MgMnV<sub>4</sub>O<sub>12</sub> [C2]
functional: r²SCAN+U
field gradient Vzz (Mg): -1.19 ×10²¹ V/m²
field gradient's asymmetry (Mg): 0.40
quadrupole coupling size (Mg): 5.72 MHz
highest NQR line (Mg): 1.67 MHz
field gradient Vzz (Mn): 2.70 ×10²¹ V/m²
field gradient's asymmetry (Mn): 0.61